First-principles data

the reaction Si2H6* → SiH3SiH2* + H* on Mo(110) precovered with 8.0 O per nm² (1.12 nm² cell) was studied in harmonic transition-state theory on r2SCAN+rVV10//rev-vdW-DF2 (remark: the same calculation in rev-vdW-DF2 missed its lab check on clean surfaces' barriers; the layer rearranges into a higher form than its reference, and a lower one may exist; an adsorbate has partly split), where its log10 of the reverse rate constant in s⁻¹ at 300 °C, per site at unit coverages equals 9.7.

the elementary step CH₂NH* → CHNH* + H* over the silicon-terminated (021) facet of C49-phase TiSi₂ (axis convention a < c < b) was studied in harmonic transition-state theory on rev-vdW-DF2 (remark: this method missed its lab check on barriers), where its log10 of the reverse rate constant in s⁻¹ at 300 °C, per site at unit coverages equals 7.2 and its log₁₀ of the surface reaction probability per collision from the gas phase at 300 °C equals 0.0.

the reaction Ru(cod)(CO)3* → Ru(cod)(CO)2* + CO* on Ru(0001) (cod: 1,5-cyclooctadiene) was studied in harmonic transition-state theory on rev-vdW-DF2 (remark: this method missed its lab check on barriers; the saddle is mainly another motion than the bond's breaking), where its log10 of the reverse rate constant in s⁻¹ at 300 °C, per site at unit coverages equals 7.8 and its log₁₀ of the surface reaction probability per collision from the gas phase at 300 °C equals 0.0.

the dissociation of SiF₄* into SiF₃* and F* on the Si-terminated (112) surface of tetragonal MoSi₂ precovered with 7.3 Si/nm² (periodic surface cell of 1.24 square nanometres) was studied in harmonic transition-state theory on r2SCAN+rVV10//rev-vdW-DF2 (remark: the same calculation in rev-vdW-DF2 missed its lab check on clean surfaces' barriers; the surface itself rearranges; the layer rearranges into a lower form than its reference; the search may have missed a lower arrangement of the layer), where its log10 of the reverse rate constant in s⁻¹ at 300 °C, per site at unit coverages equals -1.4.

the reaction Rh(Me-amd)(CO)2* → Rh(CH3NC(CH3)NCH2)(CO)2* + H* on Rh(111) (Me-amd: N,N'-dimethylacetamidinate) was studied in harmonic transition-state theory on RPBE//rev-vdW-DF2 (remark: a bond is so stretched that an adsorbate may be little more than its pieces; a ligand is bound by another atom than usual), where its log10 of the reverse rate constant in s⁻¹ at 300 °C, per site at unit coverages equals 12.1.